| Formula | Space group | System | Functional | Result |
|---|---|---|---|---|
| cubic Cu3PSe4(110) slab | P-43m | - | BEEF-vdW, on RPBE's structures | BEEF-vdW hydrogen adsorption energy E_ads -0.24 eV; CO adsorption energy (BEEF-vdW) -0.56 eV; ΔE_H* − ΔE_CO* (BEEF-vdW) 0.32 eV |
| HfZr2C3 | P-3m1 | (10-12) surface | BEEF-vdW, on RPBE's structures | BEEF-vdW hydrogen adsorption energy E_ads -0.48 eV |
| Ni2PdSi4 | R-3m | (10-11) surface | BEEF-vdW, on RPBE's structures | BEEF-vdW hydrogen adsorption energy E_ads -0.33 eV; CO adsorption energy (BEEF-vdW) -0.82 eV; ΔE_H* − ΔE_CO* (BEEF-vdW) 0.49 eV |
| orthorhombic Al2Cu3Gd(110) slab | Cmmm | - | BEEF-vdW, on RPBE's structures | BEEF-vdW hydrogen adsorption energy E_ads -0.50 eV; CO adsorption energy (BEEF-vdW) -1.28 eV; ΔE_H* − ΔE_CO* (BEEF-vdW) 0.78 eV |
| orthorhombic Pd5Li3(221) slab | Cmmm | - | BEEF-vdW, on RPBE's structures | BEEF-vdW hydrogen adsorption energy E_ads -0.33 eV; BEEF-vdW sulfur adsorption energy E_ads -1.53 eV; BEEF-vdW adsorption energy of H relative to that of S 1.20 eV |
| orthorhombic Ta2HfN4(001) slab | Cmcm | slab: large | BEEF-vdW, on RPBE's structures | BEEF-vdW hydrogen adsorption energy E_ads -0.24 eV |
| orthorhombic V3AsO(010) slab | Cmcm | - | BEEF-vdW, on RPBE's structures | BEEF-vdW hydrogen adsorption energy E_ads -0.93 eV |
| keithconnite (Pd20Te7) | - | (01-12) surface | BEEF-vdW, on RPBE's structures | BEEF-vdW hydrogen adsorption energy E_ads -0.32 eV; CO adsorption energy (BEEF-vdW) -1.39 eV; ΔE_H* − ΔE_CO* (BEEF-vdW) 1.07 eV |
| tetragonal AlW2(001) slab | I4/mmm | slab: large | BEEF-vdW, on RPBE's structures | BEEF-vdW hydrogen adsorption energy E_ads -0.27 eV |
| tetragonal CrMo2B2(201) slab | P4/mbm | - | BEEF-vdW, on RPBE's structures | BEEF-vdW hydrogen adsorption energy E_ads -0.71 eV; CO adsorption energy (BEEF-vdW) -1.72 eV; ΔE_H* − ΔE_CO* (BEEF-vdW) 1.02 eV |
| Ti4VSi3 | I4/mcm | (101) surface | BEEF-vdW, on RPBE's structures | BEEF-vdW hydrogen adsorption energy E_ads -1.06 eV; OH adsorption energy (BEEF-vdW) -2.34 eV; ΔE_H* − ΔE_OH* (BEEF-vdW) 1.29 eV |
| orthorhombic MnSc3C4(001) slab | Immm | - | BEEF-vdW, on RPBE's structures | BEEF-vdW hydrogen adsorption energy E_ads -0.81 eV; BEEF-vdW nitrogen adsorption energy E_ads -1.08 eV; BEEF-vdW adsorption energy of H relative to that of N 0.27 eV |